[DFT (r2SCAN)] Mg3Ag6Zn (P4mm): mass per unit volume = 7.53 g cm⁻³, energy relative to competing phases = 22 meV/atom, crystal binding energy relative to isolated atoms = 2.51 eV atom⁻¹, electronic DOS g(EF) = 0.27 per eV per atom
[DFT (r2SCAN)] FeN (F-43m): mass per unit volume = 5.30 g cm⁻³, energy relative to competing phases = -106 meV/atom, crystal binding energy relative to isolated atoms = 4.88 eV atom⁻¹
[r²SCAN0] B16 Lu1 O48 Sr7 Zr8 (P1, triclinic): mass per unit volume = 4.28 g cm⁻³, energy relative to competing phases = 39 meV/atom
[r²SCAN+rVV10] Na2TeO4 (Pbcn): mass per unit volume = 4.43 g cm⁻³, energy relative to competing phases = -17 meV/atom, crystal binding energy relative to isolated atoms = 3.92 eV atom⁻¹ [observed: density = 4.28 g/cm³ (orthorhombic, measured density)]